{"formula": "adsorbate-free Si(001)-(2×1)", "case": "reaction Si3H8(g) → Si3H7* + H* (dissociative adsorption) at the two atoms of one dimer (bare Si and bare Si), slab model with a 2.36 nm² lateral cell", "xc": "HSE06-D3(BJ)//r2SCAN+rVV10", "remark": "not checked against measurements", "reactant adsorption energy (negative if bound) [eV]": -1.05, "energy of the product relative to the separated reactants [eV]": -2.86}